optB88-vdW predicts that B4N3P [P-43m] has a lowest ω_opt(Γ) (< 0 if imaginary) of 489.5 cm-1.
r2SCAN+rVV10 predicts that Sb2STe2 [R3m] (at a pressure of 6 GPa) has a lowest ω_opt(Γ) (< 0 if imaginary) of 57.98 cm-1.
MACE-MPA-0 (machine-learned potential) gives AgZn2Sn [F-43m] a lowest ω_opt(Γ) (< 0 if imaginary) of 66.66 cm-1.
PET-MAD-S 1.6 (machine-learned potential) gives In3GaTe4 [I422] a lowest ω_opt(Γ) (< 0 if imaginary) of -52.75 cm-1.
PBEsol gives titanium monosilicide (TiSi) [Cmmm] a lowest ω_opt(Γ) (< 0 if imaginary) of 151.9 cm-1.
PET-OMat-S (machine-learned potential) predicts that PdNiZn2 [P4/mmm] has a lowest ω_opt(Γ) (< 0 if imaginary) of 137.3 cm-1.
PBEsol predicts that tantalum dihydride (TaH2) [Fm-3m] has a lowest ω_opt(Γ) (< 0 if imaginary) of 1116 cm-1.
rigid-ion Morse (force field) gives Ba2ZrSnO6 [P4/mmm] a lowest ω_opt(Γ) (< 0 if imaginary) of 96.56 cm-1.
MACE-MPA-0 (machine-learned potential) gives LaAgO3 [P63cm] (remark: doubtful) a lowest ω_opt(Γ) (< 0 if imaginary) of -180.8 cm-1.
PBEsol predicts that PbSrTi2O6 [P4mm] has a lowest ω_opt(Γ) (< 0 if imaginary) of -68.75 cm-1, a mean electronic dielectric constant ε∞ of 6.995, a mean long-wavelength refractive index of 2.645 and a linear birefringence (e-ray index minus o-ray index) of -0.118. As measured, Pb0.5Sr0.5TiO3 (alloy) has a refractive index of 2.27 (film, at 532 nm).
LDA gives Gd2RuMnO6 [Fm-3m] a lowest ω_opt(Γ) (< 0 if imaginary) of -297.1 cm-1.
PBEsol predicts that ScInN2 [Pmn21] (+1.6% uniaxial strain along [001]) has a lowest ω_opt(Γ) (< 0 if imaginary) of 94.41 cm-1, a mean electronic dielectric constant ε∞ of 7.000 and a mean long-wavelength refractive index of 2.646.